- AlCuNi(001) surface in No. 63, slab thickness = 9.5 Å: HSE work function φ 4.70 eV
- NbK2FrO4 in No. 121, neutral point defect Fr_i, cell size N_atoms = 32: r²SCAN maximum atomic displacement in the host lattice 1.043 angstrom
- Sn5Ge7 in Cm, Si substituting for Ge (site 2 of 7), 14.3% Si: HSE electronic density of states near the Fermi level (within about 0.4 eV) 0.031 states/eV per atom
- Mg3ScPt12 in P4/mmm, neutral Mg-on-Pt antisite (site 5 of 5), 32-atom cell, from the pure elements: HSE (remark: doubtful: it includes the strain energy of another functional's geometry) E_f -1.24 eV
- CuMg3Sr in No. 11: TASK electronic density of states near the Fermi level (within about 0.2 eV) 0.424 states/eV per atom
- ordered Mg0.25Cd0.5Zn0.25Te in No. 6, point defect Ag_Zn, site fraction 1/4: PBEsol+D3(BJ) calculated largest eigenvalue gap in the neighborhood of the Fermi level 0.977 eV, calculated HOMO-LUMO gap 0.000 eV
- ordered Sc0.5Ga0.25Al0.25N(010) surface in No. 12, slab thickness = 7.7 Å: GGA-PBEsol surface energy per unit area 2.62 J/m^2
- InCoIrHf(110) surface in No. 216, slab thickness = 9.0 Å: SevenNet-l3i5 (machine-learned potential) surface energy per unit area 1.17 J/m^2
- Ca2SrN2(11-20) surface in No. 164, slab thickness = 5.9 Å: mBEEF calculated lowest direct bandgap 0.714 eV
- Ge2SiN4 in No. 122, point defect Al_Ge, 12.5% Al-doped: r²SCAN unit-cell edge length a 6.733 angstrom, unit-cell edge length c 6.608 angstrom, mean dopant-site bond length (CN = 4) 1.862 angstrom, lattice volume change on a per-atom basis 0.132 %
- AlCu in P21/m: MS-PBEl electronic density of states near the Fermi level (within about 0.2 eV) 0.251 states/eV per atom, average Fermi velocity 10.08 10⁵ m/s
- In5CoY in No. 123, neutral point defect v_Co, cell size N_atoms = 28: GGA-PBEsol electronic density of states near the Fermi level (within about 0.4 eV) 0.444 states/eV per atom
- CaGeO3 perovskite in Pnma: HSE calculated largest eigenvalue gap in the neighborhood of the Fermi level 3.915 eV, calculated HOMO-LUMO gap 3.915 eV
- Cd2Hg4SeS5 in P1: Stillinger-Weber (force field) isotropic shear modulus μ (Hill approximation) 28.00 GPa, aggregate Young's modulus Y (VRH) 73.25 GPa, max. Γ phonon freq. (computed cell) 357.2 cm^-1, CdHg2Se3–CdHg2S3 mixing energy (Cc endmembers as reference) 1.310 meV per atom, Hill-averaged Poisson ratio 0.308, longitudinal acoustic velocity (polycrystalline average) 3.833 km s⁻¹
- Pb2CaTe3(010) surface in No. 71, slab thickness = 6.4 Å: GGA-PBEsol IP 4.52 eV
- MgNiSi in Pnma: GGA-PBEsol electronic density of states near the Fermi level (within about 0.4 eV) 0.369 states/eV per atom, isotropic shear modulus μ (Hill approximation) 56.58 GPa, aggregate Young's modulus Y (VRH) 146.2 GPa, Hill-averaged Poisson ratio 0.292, longitudinal acoustic velocity (polycrystalline average) 6.621 km s⁻¹, transverse sound velocity v_t of the polycrystalline aggregate 3.586 km s⁻¹
- CoMg2Br6 in No. 162, sheet, layer count 2: r²SCAN+rVV10 hole effective mass m_h* harmonically averaged over directions 2.385 m0, highest spin magnetic moment among all atomic sites 2.595 μ_B
- ordered Cr2In0.5Al0.5C in No. 187, neutral point defect v_Cr (site 2 of 2), relative to the pure elements, supercell of 32 atoms: r²SCAN (remark: doubtful: the cells may be in different spin or electronic states, so their differences needn't come from the stated change) E_f -0.80 eV
- Sn2CuPdLa(010) surface in No. 11, slab thickness = 11.1 Å: PET-OMat-S (machine-learned potential) surface energy per unit area 0.87 J/m^2
- In2S2Se, point defect Sb_Se in a sheet, 25% Sb-doped: PBEsol+D3 (remark: doubtful) work function φ 5.91 eV
- Al2Ga5P4Sb3 in No. 8, point defect Ge_Sb (site 2 of 3), site fraction 1/9: r²SCAN ΔE_sub 0.28 eV
- BiAuOS in No. 67: vdW-DF3-opt1 electronic density of states near the Fermi level (within about 0.4 eV) 0.048 states/eV per atom
- Al6IrCo5Ta4 in No. 42: SOGGA (remark: doubtful: it includes the strain energy of another functional's geometry) Ta2Co3Al3–Ta2Ir3Al3 mixing energy (P-4m2 endmembers as reference) 2.864 meV per atom
- MoSnTe4 in No. 187, neutral point defect v_Sn, relative to the pure elements, supercell of 24 atoms: HSE (remark: doubtful: it includes the strain energy of another functional's geometry) E_f -0.05 eV